Simulation summary

Calculations on the reaction O-H* + CoCp(CO)2 → O-Co(CO)2* + CpH (CoCp(CO)2 = dicarbonyl(cyclopentadienyl)cobalt) at a full inhibitor layer of (dimethylamino)trimethylsilane (bound by SiMe3(NMe2) + H* → SiC3H9* + C2H7N; 2.8 per nm²), less one molecule per cell, on amorphous SiO2 film surface with an areal OH density of 4.1/nm² (A = 1.45 nm², P = 10 Pa) with transition-state theory on r2SCAN+rVV10 (remark: not checked against measurements; one patch of a glass that a learned potential made; the slab has a lower form; with estimated vibrations) yield a log10 of the prefactor of the reaction from the adsorbed state in s⁻¹ at 250 °C of 12.8 and a log10[k(250 °C)/s⁻¹] for the adsorbed precursor state reacting of -7.9.

Calculations on H2 adsorbed on a full inhibitor layer of thiophene (bound by thiophene → C4H3S* + ½ H2; 4.7 per nm²) on clean Cu(111) (1.48 nm² supercell) with transition-state theory on rev-vdW-DF2//r2SCAN+rVV10 (remark: r2SCAN+rVV10 missed its lab check on layers' densities and losses) yield a 150 °C rate constant for desorption as the intact molecule, as log10(k/s⁻¹) of 12.7, a 250 °C rate constant for desorption as the intact molecule, as log10(k/s⁻¹) of 12.6, a 350 °C rate constant for desorption as the intact molecule, as log10(k/s⁻¹) of 12.5 and a 450 °C rate constant for desorption as the intact molecule, as log10(k/s⁻¹) of 12.5.

With transition-state theory on optB88-vdW//r2SCAN+rVV10, we obtain for the reaction [C4H11Si]* + Ru(tmm)(CO)3 → [C4H11Si]Ru(tmm)(CO)2* + CO (Ru(tmm)(CO)3 = tricarbonyl(trimethylenemethane)ruthenium) at a full inhibitor layer of butylsilane (bound by SiH3(nBu) → SiC4H11* + ½ H2; 5.6 per nm²) on bare TiN(100) (1.78 nm² cell, gas at 10 Pa) (remark: not checked against measurements; from a constrained structure, not a true saddle; its electronic state is in doubt; other bonds change too; the final products' energy is unknown; with estimated vibrations) a lg(r_net / s⁻¹) per site, competing pathways excluded, T = 150 °C of -79.2, a lg(r_net / s⁻¹) per site, competing pathways excluded, T = 250 °C of -64.5 and a lg(r_net / s⁻¹) per site, competing pathways excluded, T = 350 °C of -54.5.

With rev-vdW-DF2//r2SCAN+rVV10, we obtain for the reaction Ru(tmm)(CO)3 → Ru(tmm)(CO)2* + CO (Ru(tmm)(CO)3 = tricarbonyl(trimethylenemethane)ruthenium) at a full inhibitor layer of 3-hexyne (bound by hexyne → C6H10*; 0.6 per nm²) on disordered RuO2 layer on Ru(0001), with 3.8 OH per nm² (a model of ruthenium's native oxide) (1.57 nm² supercell) (remark: not checked against measurements; its electronic state is in doubt; one patch of a glass that a learned potential made) a net reaction energy with reactants and products at infinite separation of 0.52 eV.

Calculations on the reaction Ru(cymene)(chd·H)* + H2 → Ru(chd·H)(H2)* + cymene on β-Si3N4(0001) with 6.0 OH and 6.0 NH per nm², carrying the product of O-H* + Ru(cymene)(chd) → O-Ru(cymene)(chd·H)* (A = 1.50 nm², P = 10 Pa) with transition-state theory on optB88-vdW//r2SCAN+rVV10 (remark: not checked against measurements; a lower path may exist; from a constrained structure, not a true saddle; the slab has a lower form; with estimated vibrations) yield a log10[k(250 °C)/s⁻¹] for the adsorbed precursor state reacting of -1.1.

Calculations on the reaction O-[C4H12NSi]* + MoCl5 → O-MoCl4* + [C4H12NSi]Cl at a full inhibitor layer of bis(dimethylamino)dimethylsilane (bound by SiMe2(NMe2)2 + H* → SiC4H12N* + C2H7N; 2.0 per nm²), less one molecule per cell, on amorphous MoO3 with 4.1 OH/nm² (model of the native oxide on Mo) (1.46 nm² supercell) with HSE06-D3(BJ)//r2SCAN+rVV10 (remark: not checked against measurements; an unconfirmed saddle; one patch of a glass that a learned potential made) yield a transition-state level, with the zero of energy at the separated reactants of 0.23 eV and an activation barrier relative to the adsorbed state of 1.66 eV.

Calculations on the reaction C6H18NSi2* → CH2* + C5H16NSi2* at a full inhibitor layer of hexamethyldisilazane (bound by SiMe3(NHSiMe3) → Si2C6H18N* + ½ H2; 2.0 per nm²) on clean W(110) (1.48 nm² supercell) with optB88-vdW//r2SCAN+rVV10 (remark: r2SCAN+rVV10 missed its lab check on layers' densities and losses; some of the layer's molecules broke further as it was packed; the products may lie far above their lowest places) yield a reaction energy with products adsorbed of 0.01 eV.

With optB88-vdW//r2SCAN+rVV10, we obtain for aniline adsorbed on bare cubic TaN(100), distorted (1.54 nm² supercell) (remark: not checked against measurements; a structure isn't fully relaxed; its electronic state is in doubt; the ideal slab's distortion is peculiar to this cell) a molecular ΔE_ads (negative for binding) of -2.14 eV.

Calculations on the reaction N-H* + Hf(MeCp)2Me(OMe) → N-Hf(MeCp)2(OMe)* + CH4 (Hf(MeCp)2Me(OMe) = methoxo(methyl)bis(methylcyclopentadienyl)hafnium) on Si(100)-(2×1), with one NH2 and one H on each dimer, and every NH2 on the same side of the row (1.18 nm² cell, gas at 10 Pa) with transition-state theory on HSE06-D3(BJ)//r2SCAN+rVV10 (remark: r2SCAN+rVV10 missed its lab check on sticking probabilities) yield a log10 of the back-reaction rate constant in s⁻¹ at 250 °C of -8.2 and a log10 of the reaction probability at 250 °C of -10.1.

With transition-state theory on r2SCAN+rVV10, we obtain for the reaction [C4H6O]H* + RuO4 → [C4H6O]ORuO2(OH)* at a full inhibitor layer of butanal (bound by butanal → C4H7O* + ½ H2; 3.8 per nm²) on clean Ru(0001) (A = 1.57 nm², P = 10 Pa) (remark: not checked against measurements; its electronic state is in doubt; with estimated vibrations) a log10 of the reaction probability at 250 °C of -0.1.

Calculations on the reaction [C6H6N]* + Ru(tmm)(CO)3 → [C6H6N]Ru(tmm)(CO)2* + CO (Ru(tmm)(CO)3 = tricarbonyl(trimethylenemethane)ruthenium) at a full inhibitor layer of aniline (bound by aniline + OH* → C6H6N* + H2O; 3.6 per nm²), less one molecule per cell, on wurtzite CoO(0001) with 5.7 bridging OH per nm² (a model of cobalt's native oxide) (1.40 nm² cell, gas at 10 Pa) with transition-state theory on optB88-vdW//r2SCAN+rVV10 (remark: not checked against measurements; a higher saddle may lie on the way; from a constrained structure, not a true saddle; other bonds change too; the constraint may raise the top; this method nearly closes the oxide's gap; with estimated vibrations) yield a lg(r_net / s⁻¹) per site, competing pathways excluded, T = 150 °C of -36.0, a lg(r_net / s⁻¹) per site, competing pathways excluded, T = 250 °C of -29.5 and a lg(r_net / s⁻¹) per site, competing pathways excluded, T = 350 °C of -25.0.

With transition-state theory on HSE06-D3(BJ)//r2SCAN+rVV10, we obtain for the reaction [C4H9S]* + HfCl4 → Cl* + [C4H9S]HfCl3 at a full inhibitor layer of butanethiol (bound by BuSH + OH* → C4H9S* + H2O; 3.8 per nm²), less one molecule per cell, on hydroxylated (-111) surface of monoclinic HfO2 with terminal and bridging OH coverages of 2.3 and 2.3 nm⁻², respectively (A = 1.31 nm², P = 10 Pa) (remark: not checked against measurements; no saddle was found; the adsorbed product is only the whole precursor, with a bridging ligand; the products lie above the transition state; with estimated vibrations) a lg(r_net / s⁻¹) per site, competing pathways excluded, T = 150 °C of -14.3, a lg(r_net / s⁻¹) per site, competing pathways excluded, T = 250 °C of -7.6 and a lg(r_net / s⁻¹) per site, competing pathways excluded, T = 350 °C of -3.0.

With transition-state theory on rev-vdW-DF2//r2SCAN+rVV10, we obtain for tetrakis(dimethylamido)hafnium adsorbed on a full inhibitor layer of butanethiol (bound by BuSH → C4H9S* + H*; 2.5 per nm²) on clean TiC(100) surface (A = 1.21 nm², P = 10 Pa) (remark: not checked against measurements; with estimated vibrations) a log10(θ) at adsorption-desorption equilibrium for the intact molecule, 250 °C, reactions ignored of -8.2.

Calculations on the reaction Ru(EtCp)* + H2 → RuH* + EtCpH on hydroxylated monoclinic ZrO2(-111), with 4.5 bridging OH per nm², carrying the product of O-H* + Ru(EtCp)(dmpd) → O-Ru(EtCp)* + Hdmpd (A = 1.33 nm², P = 10 Pa) with transition-state theory on optB88-vdW//r2SCAN+rVV10 (remark: not checked against measurements; a barrierless path may exist; from a constrained structure, not a true saddle; includes a rearrangement of the surface; with estimated vibrations) yield a log10[k(250 °C)/s⁻¹] for the adsorbed precursor state reacting of 9.5.

With transition-state theory on ωB97M-V//r2SCAN+rVV10, we obtain for H2 adsorbed on amorphous Ta2O5 (4.7 OH·nm⁻²) following chemisorption of Mo(cht)(CO)3 as Mo(cht)(CO)2* + CO (A = 1.27 nm², P = 10 Pa) (remark: not checked against measurements; one patch of a glass that a learned potential made; the slab has a lower form) a log10(θ) at adsorption-desorption equilibrium for the intact molecule, 250 °C, reactions ignored of -8.3.

With transition-state theory on rev-vdW-DF2//r2SCAN+rVV10, we obtain for the reaction [C6H5N]H* + MoCl5 → [C6H5N]MoCl4* + HCl at a full inhibitor layer of aniline (bound by aniline + OH* → C6H6N* + H2O; 4.9 per nm²) on hydroxylated (0001) surface of wurtzite ZnO with 5.6 bridging OH groups per nm² (A = 1.44 nm², P = 10 Pa) (remark: not checked against measurements; from a constrained structure, not a true saddle; the polar slab has an unscreened field; with estimated vibrations) a log10 of the reaction probability at 400 °C of -32.7.